Calculated properties

| compound | space group | case | functional | volume of the crystal at 400 K from ab initio molecular dynamics [A^3/atom] |
|---|---|---|---|---|
| NiSnF8 | P-1 | temperature: 400, phases: crystal | r2SCAN+rVV10 | 12.44 |